First-principles data

With hybrid DFT (HSE06), we obtain for a Fe substitutional on Cd (Fe_Cd) in cubic Mg3CdTe4 [#215] (an ordered alloy) a distance from the Fe atom to its nearest neighbour, Te (charge +1) of 2.64 Å, a displacement of the Fe atom from the lattice site (charge +1) of 0.01 Å, a distance from the Fe atom to its nearest neighbour, Te (charge 0) of 2.71 Å, a displacement of the Fe atom from the lattice site (charge 0) of 0.01 Å, a distance from the Fe atom to its nearest neighbour, Te (charge -1) of 2.69 Å and a displacement of the Fe atom from the lattice site (charge -1) of 0.01 Å.